The reaction SiH2Cl2(g) → SiHCl2* + H* (dissociative adsorption) at two top atoms that face each other across a trough (bare Si and bare Si) on otherwise H-terminated Si(110) (periodic surface cell, 1.25 nm²) was studied in r2SCAN+rVV10, where its d(Si–Si) at the TS (bond formed) equals 2.99 Å, its transition-state interatomic distance of the H–Si bond made in the reaction equals 2.25 Å, its d(Si–H) at the TS (bond cleaved) equals 1.54 Å and its lower bound on the imaginary mode frequency at the first-order saddle point equals 237 cm⁻¹.